Simulation summary

crystal & symmetry & system & theory & density of states within about 0.2 eV of the Fermi level [states/eV per atom] \\
\hline
(100)-oriented tetragonal Ti-Ta-Cu compound TiTaCu surface & P4/nmm & 4.8 Å thick film & r²SCAN & 0.857 \\